## triclinic ordered Mg<sub>0.75</sub>Cd<sub>0.25</sub>TiN<sub>2</sub> (space group P1, no. 1)
DFT (PBEsol) results
hole mass (harmonic mean over directions): 0.929 m_e